Crystal	Case	Functional	Remark	Bader charge of the attacked B [e]	Bader charge of the leaving O [e]	Bader charge of the molecule's O [e]	Bader charge of the transferred H [e]
amorphous Si₂₈B₆P₄O₇₅ (BPSG, 3 B : 2 P : 14 Si)	reaction B-O + H2O → B-OH + H-O of one molecule with one B-O bond, at one 1.37 Å bond picked for a low transition state, with the attacked B bonded to 3 O, and the leaving O to 1 B and 1 Si at an angle of 123° to the bond, in the product	r2SCAN+rVV10	the glass is a bond-switching model; other bonds change too	2.45	-1.51	-1.47	0.69